Computed values

## MnCo2Al4 in R-3m
LDA results
density of states within about 0.2 eV of the Fermi level: 0.451 states/eV per atom
spin polarisation near the Fermi level: -16.18 %
largest spin moment on one atom: 2.561 μB
magnetocrystalline anisotropy (positive for an easy axis): 0.005 meV/atom
magnetocrystalline anisotropy per volume (positive for an easy axis): 0.065 MJ/m³
orbital moment of the most magnetic element: 0.022 μB

## BaRh₃Sn₂ in P6/mmm, #191
SevenNet-0 (machine-learned potential) results
lowest optical phonon at the zone centre (negative if imaginary): 32.73 cm⁻¹

## Al₆Se₅S in P3m1, #156, at 0.5 GPa
HSE06+D3 results
change in volume: -2.321 %

## CoRh₆Ni in I4/mmm, #139
PBEsol results
Poisson's ratio (Hill average): 0.273
longitudinal speed of sound in a polycrystal: 6.231 km/s
transverse speed of sound in a polycrystal: 3.483 km/s
elastic Debye temperature: 492.9 K